DFT results

crystal, space group, case, functional, remark, result, measured
In₂ScYN₄, Cm, "+2% biaxial strain in the (100) plane, other dimensions held", PET-MAD-S 1.6 (machine-learned potential), -, strain-induced change in total energy 13.42 meV atom⁻¹; mean in-plane stress (negative in compression) 7.959 GPa, -
GeGa₂Te₄, I-4m2, -, LDA, without LO-TO splitting, top zone-centre optical mode 165 cm^-1, -
TiSnS4, P-3m1, at 3 GPa, PBE+D3(BJ), -, dilatation ΔV/V -6.398 %, -
Al2GaP2As, P3m1, -, PET-MAD-S 1.6 (machine-learned potential), -, formation energy from the elements -0.62 eV atom⁻¹, -
cubic perovskite magnesium metatitanate, -, at 8 GPa, GGA-PBEsol, -, length of lattice vector a 3.754 Å; ρ_calc 3.771 g/cm^3; average nearest-neighbor distance 2.033 Å; average distance from the Mg site to its 12 nearest neighbors 2.655 Å, MgTiO3 (R-3) at ambient pressure: density = 3.85 g/cm³
Y₃Si₆N₁₁, P4bm, -2.25% biaxial strain in the (110) plane, TPSS, -, electron effective mass 2.02 m_e, -
ZnCd₂S₂Se, P3m1, -, HSE, -, theoretical energy band gap 1.64 eV, -
ZnTe, F-43m, +2% biaxial strain in the (001) plane, bond-order (force field), -, strain-induced change in total energy 4.162 meV atom⁻¹; mean in-plane stress (negative in compression) 1.157 GPa, -
SnCo₃K₂F₁₂, R-3m, -, PBE+U, -, formation energy from the elements -2.65 eV atom⁻¹, -
Hf2ZrTi2N5, Imm2, -, PET-OMAD-S (machine-learned potential), -, Hill shear modulus 141.7 GPa; E_Hill 357.1 GPa; Poisson's ratio (Voigt–Reuss–Hill average) 0.260; longitudinal sound velocity v_l (polycrystalline) 6.765 km/s; aggregate shear-wave velocity V_S 3.854 km/s; Debye temperature Θ_D from the average sound velocity 579.0 K, -
Ruddlesden-Popper Sr2TiO4, I4/mmm, -, HSEsol, -, theoretical lowest direct band-gap energy E_dir 3.631 eV, -
Cr₃Ge, Pm-3m, "-2.25% biaxial strain in the (111) plane, other dimensions held", GGA-PBEsol, -, average DOS within approximately ±0.2 eV of the Fermi level 1.342 states/eV per atom; Fermi velocity averaged over the Fermi surface 2.392 10⁵ m/s; strain-induced change in total energy 21.64 meV atom⁻¹; mean in-plane stress (negative in compression) -13.46 GPa, -
rock-salt erbium arsenide, -, -, GGA-PBE, without LO-TO splitting, top zone-centre optical mode 158 cm^-1, -
MgCdSe2, P3m1, -, HSE06@PBE, -, theoretical energy band gap 2.10 eV, -
AlInBN₃, P3m1, -, LDA, -, theoretical energy band gap 0.22 eV, -
AlGa₂N₃, Cm, +0.75% biaxial strain in the (001) plane, GGA-PBE, -, length of lattice vector a 11.82 Å; cell length b 3.211 Å; c-axis length 7.530 Å; ρ_calc 5.020 g/cm^3; average nearest-neighbor distance 1.934 Å; d_min(Al–first shell) 1.899 Å, -
tungsten diselenide (WSe₂), -, two-dimensional crystal, rSCAN, -, IP 5.37 eV, -
ordered PdGa₀.₅Al₁.₅, Fmm2, -, PET-OMat-S (machine-learned potential), without LO-TO splitting, top zone-centre optical mode 305 cm^-1, -
AlBPSb, R3m, on the lattice of GaBPSb, PBEsol+D3(BJ), -, frequency of the lowest Γ-point optical mode (negative values denote imaginary frequencies) 89.29 cm^-1, -
Al₅AgSe₈, F-43m, -1.5% biaxial strain in the (001) plane, GGA-PBE, -, electron effective mass 0.09 m_e, -
Lu₂MgO₄, I4/mmm, -, GGA-PBEsol, -, theoretical lowest direct band-gap energy E_dir 3.300 eV, -
Sc₂GeSiO₇, Cm, at 4 GPa, GGA-PBE, -, ε(0) 11.6, -
SnHfS₂Se₂, P3m1, "+3% biaxial strain in the (0001) plane, other dimensions held", GGA-PBEsol, -, theoretical energy band gap 0.55 eV, -
ordered In₀.₅Ga₀.₅N, P3m1, on the lattice of InAlN2, PET-OMat-S (machine-learned potential), -, Hill shear modulus 70.28 GPa; E_Hill 185.1 GPa; elastic stiffness constant C11 264.4 GPa; elastic stiffness constant C12 119.3 GPa; elastic stiffness constant C13 107.7 GPa; elastic stiffness constant C33 323.1 GPa, -